Calculated properties

LiSbSe2 in Pmmn by r²SCAN+rVV10 (remark: doubtful: it includes the strain energy of another functional's geometry) -> energy relative to the I41/amd order 8.797 meV/atom